Computed values

Formula  Space group  Theory  Remark  Highest zone-center phonon frequency [cm⁻¹]
Pt₂Ta  No. 71  HSE06 hybrid DFT  without LO-TO splitting  175